First-principles data

The removal of one surface atom as SiCl3(g) on H-passivated 4H-SiC(000-1), one H on each outermost C, after 4.1 HCl per nm² have been taken up (A = 0.98 nm² per surface cell) was studied in HSE06//r2SCAN+rVV10 (remark: not checked against measurements; a rebuilt layer, which a real surface needn't reach; an upper bound; on the hexagonally stacked one of this polytype's two terraces), where its removal energy (at the easiest site found, with any ligands taken from the surface) equals 3.04 eV.
Within RPBE//r2SCAN+rVV10, the removal of one surface atom as Rh(g) on initially unpassivated rhodium (100) surface with hydrogen adsorbed to an areal density of 0.9 atoms/nm² (A = 1.15 nm² per surface cell) (remark: not checked against measurements; an upper bound) is found to have a removal energy (at the easiest site found, with any ligands taken from the surface) of 5.46 eV.
The removal of one surface atom as AsH3(g) on GaAs(110) surface carrying 17.7 adsorbed hydrogen atoms per nm², with no adsorbates beforehand (A = 1.35 nm² per surface cell) was studied in rev-vdW-DF2//r2SCAN+rVV10 (remark: not checked against measurements; a rebuilt layer, which a real surface needn't reach; an upper bound), where its removal energy (at the easiest site found, with any ligands taken from the surface) equals 0.18 eV.
The removal of one surface atom as AuF3(g) on initially bare Au(111), after adsorbing 13.7 F per nm² (0.87 nm² cell) was studied in r2SCAN+rVV10 (remark: not checked against measurements; a rebuilt layer, which a real surface needn't reach; an upper bound), where its removal energy (at the easiest site found, with any ligands taken from the surface) equals 3.17 eV.